According to HISS, an O vacancy with added H and F near the interface of amorphous HfO2 on amorphous InGa3Zn2O8 (0.7 Å into the amorphous InGa3Zn2O8 from interface 1) (remark: one site in one model; a metastable level in HSE06; the passivant doesn't stay bonded at the defect; the same calculation in HSE06 missed its lab check) has a defect level (+1/0) above E<sub>V</sub> of a-InGa<sub>3</sub>Zn<sub>2</sub>O<sub>8</sub> of 2.63 eV.
According to LDA, Pca2₁ HfO<sub>2</sub> with 6.25% Al on cation sites, compensated by vacancies on 1.56% of O sites ((001) film, biaxial strain ε = -2%, one quasi-random cation arrangement in a Hf<sub>30</sub>Al<sub>2</sub>O<sub>63</sub> cell) (remark: not checked against measurements) has a mean static relative permittivity at constant strain of 21.9, a static dielectric constant perpendicular to the film plane at constant strain of 25.2, a one third of the trace of the optical dielectric tensor of 5.07, a low-frequency dielectric constant along [100], the long axis, at constant strain of 18.4, a static dielectric constant along b at fixed strain of 21.9 and a static dielectric constant parallel to the polarization axis c at constant strain of 25.2.
At the HSE06 on r2SCAN+rVV10 geometries level, N/F co-substituted anatase TiO<sub>2</sub> with 1 N and 1 F on the O sublattice per 16 f.u. (lowest-energy configuration found, zero stress, space group Pmm2) (remark: not checked against measurements) shows a calculated E<sub>g</sub> of 3.19 eV.
At the PBE0-D3(BJ) on r2SCAN+rVV10 geometries level, the reaction Si-O + HF → Si-F + H-O of one molecule with one Si-O bond in non-crystalline Hf<sub>2</sub>Si<sub>2</sub>O<sub>5</sub>N<sub>2</sub> (single site chosen for a low-energy transition state: bond length 1.62 Å, Si under attack with 3 O and 1 N neighbors, departing O with 2 Si neighbors and a bond angle of 132°) (remark: the same calculation in r2SCAN+rVV10 missed its lab check on reaction energies; a learned potential made the glass; other bonds change too; the search is unsure in glasses with a metal; the molecule splits at another bond first; the attacked bond doesn't fully break) shows a Δ<sub>r</sub>E relative to the infinitely separated molecule and glass, negative if exoergic of -0.86 eV.
At the ωB97M(2)//PBE0-D3(BJ) level, the gas-phase reaction SbH2(SiH3) → SbH + SiH4 (remark: not checked against measurements) shows a ΔH_298K for the reaction of 120.4 kJ mol⁻¹.
According to RPBE//r2SCAN+rVV10, the etch step (*O)Si(OH)3 + HF(g) → *OH + SiF(OH)3(g) (HF breaking the last Si-O back bond; once the site has reacted with 1 H2O) on α-quartz SiO2(0001) with 9.7 geminal silanols per nm² (1.44 nm² cell) (remark: r2SCAN+rVV10 missed its lab check on barriers) has a forward barrier from the adsorbed state of 1.46 eV, a TS energy relative to isolated reactants of 1.38 eV, a reverse barrier height measured from the adsorbed product state of 2.36 eV and a maximum energy increase from any state to any later state along the reaction path, counting desorption of 1.46 eV.
According to r2SCAN+rVV10//rev-vdW-DF2, the reaction Mo(CH2CHCH2)Cp(CO)2* → Mo(CH2CHCH2)(CO)2* + (Cp)* on Mo(110) precovered with 1.7 CH2CHCH2 per nm² (1.75 nm² cell) (remark: the same calculation in rev-vdW-DF2 missed its lab check on clean surfaces' barriers; a lower path may have been missed; only an estimate, as no saddle converged; DFT didn't follow the whole path) has a TS energy vs. gas-phase reactant of -2.21 eV.
According to B2GP-PLYP-D3(BJ)//ωB97X-D3(BJ), the gas-phase dissociation GaMeBr → GaBr + CH3 (remark: not checked against measurements) has a 0 K bond dissociation energy of 0.84 eV.
At the r2SCAN+rVV10 level, the reaction O-H* + Hf(OtBu)4 → O-Hf(OtBu)3* + tBuOH (Hf(OtBu)4 = tetrakis(tert-butoxo)hafnium) on OH-terminated amorphous TiO<sub>2</sub> (4.1 OH nm⁻²) (slab cell with a surface area of 1.46 nm²) (remark: not checked against measurements; one patch of a glass that a learned potential made; the path is probably at a poor site) shows a ΔE<sub>r</sub> for forming the adsorbed products from the non-interacting reactants of -2.11 eV, a reaction energy from the separated reactants to the separated products of -1.33 eV, a reaction energy from the separated reactants to the separated products, with the surface annealed of -1.45 eV and a product desorption energy of 0.78 eV.
According to r2SCAN, interstitial Rh in RhSi (Pnma) (remark: not checked against measurements) has a saddle-point volume minus initial-state volume for a jump along b of -1.1 Å^3, an attempt frequency for hops along the b axis (Vineyard theory) of 5.4 THz and a magnitude of the imaginary frequency at the saddle point along b of 2.0 THz.
At the r2SCAN+rVV10 on r2SCAN geometries level, one impact of a neutral 15 eV Ar atom on pristine Si(100) in the p(2×2) asymmetric-dimer structure (incident along the normal, on a line that passes 1.79 Å from Si at the top and 0.84 Å from Si 1.4 Å below the top, slab at 0 K, at the moment of the greatest force on the projectile) (remark: not checked against measurements; one trajectory, not a mean) shows a potential energy relative to the slab at rest and the projectile at infinity of 5.55 eV.
According to r2SCAN, an O atom (bonded to 1 In, 1 Ga and 1 Zn; to 1 In, 2 Ga and 1 Zn without the defect; 2.77 Å from the defect) at an O vacancy (charge 0; the missing O was bonded to 1 In, 1 Ga and 1 Zn; nearest metals Ga at 1.6 Å, In at 1.8 Å, Zn at 1.9 Å, Zn at 3.1 Å and Zn at 3.1 Å) in InGaZnO<sub>4</sub> (amorphous, low density, 5.53 g/cm³) (remark: such values missed their lab check; a learned potential made the glass; includes a lasting rearrangement of the glass) has a ¹⁷O quadrupole coupling constant (C_Q) of 4.62 MHz and an asymmetry parameter of the nuclear quadrupole interaction of 0.31.
According to r2SCAN-D4//ωB97X-D3(BJ), the gas-phase dissociative electron attachment e⁻ + InCpCl2 → InCpCl + Cl⁻ (remark: not checked against measurements) has a thermodynamic threshold (T = 0 K) of 0.02 eV.
According to HSE06, a Si dangling bond (backed by three O) near the interface of SiO2 on Si(110) (model 2) (3.5 Å into the amorphous SiO2 from interface 1) (remark: one site in one model) has a total spin magnetic moment (q = +1) of 0.00 μ_B, a distance from the Si atom to its nearest bonded neighbor, O, in the +1 charge state of 1.587 angstrom and an intrinsic atomic orbital (IAO) partial charge of Si in charge state +1 of 1.83 e.
At the ωB97M-V//r2SCAN+rVV10 level, the ligand transfer F* + HCl → Cl* + HF, which hands Cl to a top Hf atom (originally bonded to 5 F and 3 O) on m-HfO<sub>2</sub>(-111) fluorinated to 18.3 F per nm² (A = 1.31 nm² per surface cell) (remark: not checked against measurements; the starting site has a lower form; the surface is metastable, as it has a lower form) shows an initial-state adsorption energy E<sub>ads</sub> (negative values indicate binding) of -0.36 eV.
At the r2SCAN level, a freestanding 1.24-nm-thick (110)-oriented thin film of CoSi (No. 198) (24 atomic layers thick, Si termination on both surfaces, each cut 0.58 Å above the underlying Co/Si plane, T = 300 K, I ∥ [001], atomic-sphere projection) (remark: magnetic here, unlike the bulk, perhaps spuriously; functionals differ widely on its moments) shows a ballistic conductance projected onto layer 19 from the top (Si), normalised to the total of 0.4 %, a layer-resolved ballistic conductance fraction (layer 20 from the top, mixed Co–Si plane) of 3.6 %, a ballistic conductance projected onto layer 21 from the top (Co), normalised to the total of 3.8 %, a ballistic conductance projected onto layer 22 from the top (Co), normalised to the total of 4.0 %, a layer-resolved ballistic conductance fraction (layer 23 from the top, mixed Co–Si plane) of 7.3 % and a ballistic conductance projected onto layer 24 from the top (Si), normalised to the total of 1.6 %.
According to DD-PBE0 on r2SCAN geometries, an additional ruthenium atom in the amorphous Ta<sub>3</sub>N<sub>5</sub> matrix (total charge +4, E<sub>F</sub> halfway between the band edges, sample mean over cells with the metal at each cell's lowest-energy site) (remark: not checked against measurements; a learned potential made the glass; the glass settled further in some cells) has a solution energy relative to a free ruthenium atom of -5.96 eV.
According to ωB97M-V//ωB97X-D3(BJ), the gas-phase dissociation Rh(allyl)(CO)3⁺ → Rh(CO)3 + allyl⁺ (remark: not checked against measurements) has a dissociation energy D_0 of 3.03 eV.
At the ωB97M-V/SMD//B3LYP-D4 level, the second transition state in the aqueous cleavage of the Ge-Ge bond of GeH(GeH3)F-GeH3 (a cluster model of germanium) by HF (3 further explicit waters, etchant at 1 mol/L, associative path; at this point: Ge-Ge breaks) shows a Wiberg bond order (WBO) of the germanium–germanium bond to the leaving group of 0.14, an IAO charge on the central Ge atom of 1.09 e and an IAO-derived partial atomic charge on the Ge being displaced of -0.33 e.
According to r2SCAN, the hcp Ru(0001) / melt-quenched W<sub>5</sub>Si<sub>3</sub> (thickness ≈ 10 Å) / hcp Ru(0001) trilayer (mean of 3 small samples, listed from the bottom up, close-packed rows parallel) (remark: this method missed its lab check; a learned potential made the glass) has a lowest unrelaxed work of separation among the cuts of 4.85 J/m2 and a relaxed W<sub>sep</sub>, weakest rigid-cut plane of 3.94 J/m2.
At the r2SCAN with HSE06 band edges level, a Cu substitutional on C in 3C-CSi (remark: less sure for a partly filled d or f shell; a lower state may be missing; this method missed its lab check) shows a (2+/+) CTL above the VBM of 1.45 eV, a (2+/+) CTL below the CBM of 0.78 eV, a (+/0) CTL above the VBM of 1.82 eV and a (+/0) CTL below the CBM of 0.40 eV.
At the LAK on r2SCAN geometries level, an O atom (bonded to 1 Ga and 3 Zn at 1.92 to 2.05 Å) in amorphous oxide of Ga and Zn in the atomic ratio 1:1 (defect-free, melt-quenched sample 1) (remark: such values missed their lab check; a learned potential made the glass) shows a ¹⁷O quadrupole coupling constant (C_Q) of 1.86 MHz.
According to r2SCAN ΔSCF on r2SCAN+rVV10 geometries, a surface Ni atom (bonded to H and 5 Si, and to Si of the adsorbate; 0.2 Å above the adsorbate-free surface's top heavy atom) beside intact adsorbed SiH4 on clean NiSi(010) (Pnma setting, b the shortest axis) (coverage = 0.89/nm2) (remark: its lab check passed, but had no case like this; the thin slab distorts; the surface is metastable, as it has a lower form; at best metastable, as a reacted form is lower) has a Ni 2p3/2 binding energy shift relative to the substrate peak of -0.51 eV, a Ni 2p3/2 initial-state shift vs. the substrate line of -0.31 eV and a final-state contribution to the Ni 2p3/2 core-level shift relative to the substrate peak of -0.20 eV.
At the TASK on r2SCAN geometries level, ZnO:Sb (P6₃mc) with [Sb] = 8.8×10²⁰ cm⁻³ (2.08% of Zn sites) (without spin-orbit coupling, r2SCAN cell size and shape kept as before doping, periodically spaced neutral dopants, local point group 3m) (remark: not checked against measurements; another form is close in energy, and other methods may prefer it) shows an impurity scattering potential for electrons (rms matrix element times cell volume) at q = 0.60 Å⁻¹ and 1.05 eV from the conduction band edge of 86 eV Å³.